Within MACE-MPA-0 (machine-learned potential), rhombohedral Pb5C4Ge (space group R3m) (at a pressure of 1.5 GPa) is found to have a volume of 21 Å³ per atom. tetragonal magnesium zinc telluride (MgZnTe2) (space group P-4m2) was studied in LDA, where its volume equals 30 Å³ per atom. tetragonal potassium indium tin oxide (KInSn2O6) (space group I-42m) (at a pressure of 4 GPa) was studied in GGA-PBE, where its volume equals 13 Å³ per atom. Within PBE+D3(BJ), orthorhombic niobium tungsten molybdenum sulfide (Nb2WMoS8) (space group Pmm2) (uniaxially strained by +1% along [100]) is found to have a volume of 18 Å³ per atom.